r²SCAN+SOC run on (11-20) Zr₂WVC₄ surface (space group R3m, no. 160), thickness t = 7.9 Å finished: density of states within about 0.2 eV of the Fermi level = 0.364 states/eV per atom
HSE06 hybrid DFT run on GaSn2Sb (space group I-42d), (110) surface, 6.7 Å film finished: density of states within about 0.2 eV of the Fermi level = 0.164 states/eV per atom
r²SCAN+SOC run on (001) Pd₈InGa₂ surface (space group Immm, no. 71), thickness t = 18.2 Å finished: density of states within about 0.2 eV of the Fermi level = 0.369 states/eV per atom
WC run on (010) ZrTiN surface (space group C2/m, no. 12), thickness t = 9.5 Å finished: density of states within about 0.2 eV of the Fermi level = 0.907 states/eV per atom
vdW-DF-cx run on (100) WCo₂Ni surface (space group I-4m2, no. 119), thickness t = 7.1 Å finished: density of states within about 0.2 eV of the Fermi level = 1.263 states/eV per atom, spin polarisation near the Fermi level = -30.41 %, largest spin moment on one atom = 1.607 μB
r²SCAN+SOC run on (100) Sr₂InSn surface (space group P2₁/m, no. 11), thickness t = 6.2 Å finished: density of states within about 0.2 eV of the Fermi level = 0.508 states/eV per atom
DFT (PBEsol) run on (11-20) Ba₂Rh surface (space group P-3m1, no. 164), thickness t = 11.1 Å finished: density of states within about 0.2 eV of the Fermi level = 0.931 states/eV per atom
r2SCAN meta-GGA run on (110) Hf₂Zr₂VN₅ surface (space group C2/m, no. 12), thickness t = 11.9 Å (remark: doubtful) finished: density of states within about 0.2 eV of the Fermi level = 0.255 states/eV per atom, spin polarisation near the Fermi level = -17.79 %, largest spin moment on one atom = 1.877 μB
HSE06 hybrid DFT run on (11-20) PdNi₃ surface (space group R-3m, no. 166), thickness t = 5.1 Å finished: density of states within about 0.2 eV of the Fermi level = 0.192 states/eV per atom, spin polarisation near the Fermi level = 32.92 %, largest spin moment on one atom = 1.131 μB
HSE06 hybrid DFT run on TaW6 (space group I4/mmm), (100) surface, 6.3 Å film finished: density of states within about 0.2 eV of the Fermi level = 0.579 states/eV per atom
DFT-LDA run on (10-11) Be₂Zr surface (space group P6/mmm, no. 191), thickness t = 9.2 Å finished: density of states within about 0.2 eV of the Fermi level = 0.603 states/eV per atom
DFT-LDA run on Sc3Ru2Au (space group P4/mmm), (101) surface, 12.3 Å film finished: density of states within about 0.2 eV of the Fermi level = 0.560 states/eV per atom
r2SCAN meta-GGA run on (110) Ti₂TaGe surface (space group P4/mmm, no. 123), thickness t = 4.7 Å finished: density of states within about 0.2 eV of the Fermi level = 1.280 states/eV per atom
PBEsol+SOC run on La₃FeAl₃Si₂ (space group P-62m, no. 189) finished: density of states within about 0.2 eV of the Fermi level = 0.607 states/eV per atom
AM05 run on (100) La₂Sc₂BiSb surface (space group I4mm, no. 107), thickness t = 4.5 Å finished: density of states within about 0.2 eV of the Fermi level = 1.989 states/eV per atom
DFT (PBEsol) run on Y2SnC (space group R-3m), (11-20) surface, 5.4 Å film finished: density of states within about 0.2 eV of the Fermi level = 0.605 states/eV per atom
DFT (PBEsol) run on Y2InSn2 (space group P4/mbm), (100) surface, 11.6 Å film (remark: doubtful) finished: density of states within about 0.2 eV of the Fermi level = 0.491 states/eV per atom
r²SCAN+SOC run on (010) BaPt₂InSn surface (space group P2₁/m, no. 11), thickness t = 4.7 Å finished: density of states within about 0.2 eV of the Fermi level = 0.465 states/eV per atom
DFT-LDA run on (010) NbRh surface (space group P2₁/m, no. 11), thickness t = 6.8 Å finished: density of states within about 0.2 eV of the Fermi level = 1.289 states/eV per atom
TM run on MgNiSi (space group Pnma), (010) surface, 9.9 Å film finished: density of states within about 0.2 eV of the Fermi level = 0.436 states/eV per atom
HSE06 hybrid DFT run on CaRuGa2 (space group R-3m), (11-20) surface, 4.2 Å film finished: density of states within about 0.2 eV of the Fermi level = 0.547 states/eV per atom
DFT (PBEsol) run on (101) Y₂RhAl₄Ge₂ surface (space group I4/mmm, no. 139), thickness t = 8.1 Å finished: density of states within about 0.2 eV of the Fermi level = 0.608 states/eV per atom
HSE12s run on (100) SrNiGa₃ surface (space group I4mm, no. 107), thickness t = 6.4 Å finished: density of states within about 0.2 eV of the Fermi level = 0.487 states/eV per atom
DFT (PBEsol) run on SrB₂C₂, (100)-oriented slab, t_film ≈ 8 Å, surface ∥ parent {110}_tet, Al replacing the outermost B finished: density of states within about 0.2 eV of the Fermi level = 0.216 states/eV per atom